First-principles data

Crystal  Symmetry  Theory  Result
CoCrS3  P21/m, #11  DFT-r2SCAN  first moment of the normalized phonon density of states 261 cm-1; equivalent Debye temperature for the first phonon frequency moment 502 K; width of the largest phonon bandgap 0 cm-1; zero-point energy 48.6 meV atom⁻¹; constant-volume specific heat capacity at 298 K 0.523 kJ/(kg K)
Ba6Mg7H26  Immm  DFT-r2SCAN  Ba phonon band center 87 cm-1; Mg phonon band center 246 cm-1; H phonon band center 882 cm-1
hexagonal Mn3Sn  -  DFT-r2SCAN  Mn phonon band center 162 cm-1; Sn phonon band center 126 cm-1
rock salt TbS  -  DFT-r2SCAN  Tb phonon band center 96 cm-1; S phonon band center 271 cm-1
YAgO2  P63/mmc  DFT-r2SCAN  Ag phonon band center 101 cm-1; Y phonon band center 184 cm-1; O phonon band center 414 cm-1
K3NaCr2O8  C2/c, #15  DFT-r2SCAN  K phonon band center 120 cm-1; Na phonon band center 202 cm-1; Cr phonon band center 448 cm-1; O phonon band center 414 cm-1
alpha-GeS  -  r²SCAN+rVV10  Ge phonon band center 136 cm-1; S phonon band center 230 cm-1
BaMg4Ge3  P4/mmm, #123  DFT-r2SCAN  first moment of the normalized phonon density of states 172 cm-1; equivalent Debye temperature for the first phonon frequency moment 330 K; width of the largest phonon bandgap 13 cm-1; zero-point energy 32.0 meV atom⁻¹; constant-volume specific heat capacity at 298 K 0.413 kJ/(kg K)
NiCo2F6  P42/mnm  r²SCAN+U  Ni phonon band center 235 cm-1; Co phonon band center 223 cm-1; F phonon band center 303 cm-1
Heusler Fe2TiSn  Fm-3m, #225  DFT-r2SCAN  Fe phonon band center 198 cm-1; Ti phonon band center 214 cm-1; Sn phonon band center 153 cm-1
Mg2FePtO6  R3, #146  r²SCAN+U  first moment of the normalized phonon density of states 371 cm-1; equivalent Debye temperature for the first phonon frequency moment 711 K; width of the largest phonon bandgap 37 cm-1; zero-point energy 68.9 meV atom⁻¹; constant-volume specific heat capacity at 298 K 0.477 kJ/(kg K)
La3AgSnSe7  P63, #173  r²SCAN+rVV10  Ag phonon band center 97 cm-1; La phonon band center 101 cm-1; Sn phonon band center 147 cm-1; Se phonon band center 137 cm-1
AlTeS3  P21/c  r²SCAN+rVV10  Al phonon band center 328 cm-1; Te phonon band center 108 cm-1; S phonon band center 230 cm-1
Na2Mg2AsP  P4mm, #99  DFT-r2SCAN  Na phonon band center 125 cm-1; Mg phonon band center 254 cm-1; As phonon band center 140 cm-1; P phonon band center 224 cm-1
Ba2Mn2O5  Imma, #74  r²SCAN+U  Ba phonon band center 111 cm-1; Mn phonon band center 251 cm-1; O phonon band center 310 cm-1
Ba3Fe2RhO9  P63mc, #186  r²SCAN+U  Ba phonon band center 102 cm-1; Fe phonon band center 241 cm-1; Rh phonon band center 264 cm-1; O phonon band center 371 cm-1
ZnMn4O8  R-3m, #166  r²SCAN+U  first moment of the normalized phonon density of states 384 cm-1; equivalent Debye temperature for the first phonon frequency moment 737 K; width of the largest phonon bandgap 0 cm-1; zero-point energy 71.5 meV atom⁻¹; constant-volume specific heat capacity at 298 K 0.581 kJ/(kg K)
MgZnPdO4  Imma, #74  DFT-r2SCAN  Mg phonon band center 358 cm-1; Zn phonon band center 180 cm-1; Pd phonon band center 269 cm-1; O phonon band center 481 cm-1
CrAsTe  Pca21, #29  DFT-r2SCAN  Cr phonon band center 213 cm-1; As phonon band center 164 cm-1; Te phonon band center 126 cm-1
SrGaSbO  P63mc, #186  DFT-r2SCAN  Sr phonon band center 118 cm-1; Ga phonon band center 184 cm-1; Sb phonon band center 121 cm-1; O phonon band center 356 cm-1
KPb2I5  I4/mcm, #140  r²SCAN+rVV10  K phonon band center 75 cm-1; Pb phonon band center 49 cm-1; I phonon band center 68 cm-1
Ca3SbP  Pmmn, #59  r²SCAN+rVV10  Ca phonon band center 164 cm-1; Sb phonon band center 94 cm-1; P phonon band center 223 cm-1
SrCo3(P2O7)2  P21/c, #14  r²SCAN+U  Sr phonon band center 120 cm-1; Co phonon band center 197 cm-1; P phonon band center 643 cm-1; O phonon band center 523 cm-1
Ta2C  Pnma, #62  DFT-r2SCAN  Ta phonon band center 161 cm-1; C phonon band center 647 cm-1
GaAl2Sb3  Cc  r²SCAN+rVV10  Ga phonon band center 163 cm-1; Al phonon band center 280 cm-1; Sb phonon band center 124 cm-1
La2SiO4(CO3)  P-1, #2  DFT-r2SCAN  La phonon band center 135 cm-1; Si phonon band center 580 cm-1; C phonon band center 1007 cm-1; O phonon band center 474 cm-1
NiCo2S4  Fd-3m, #227  DFT-r2SCAN  Ni phonon band center 206 cm-1; Co phonon band center 222 cm-1; S phonon band center 301 cm-1
In2SeS2  I41md  r²SCAN+rVV10  In phonon band center 124 cm-1; Se phonon band center 121 cm-1; S phonon band center 253 cm-1
TbS2  P21/c, #14  DFT-r2SCAN  Tb phonon band center 105 cm-1; S phonon band center 243 cm-1
NaTbS2  R-3m, #166  DFT-r2SCAN  Na phonon band center 150 cm-1; Tb phonon band center 109 cm-1; S phonon band center 225 cm-1
Na3OsH7  P42/mnm  DFT-r2SCAN  Na phonon band center 155 cm-1; Os phonon band center 120 cm-1; H phonon band center 1114 cm-1
C5H9NO2PbS  P21  r²SCAN+rVV10  N phonon band center 669 cm-1; H phonon band center 1679 cm-1; Pb phonon band center 71 cm-1; C phonon band center 843 cm-1; O phonon band center 472 cm-1; S phonon band center 260 cm-1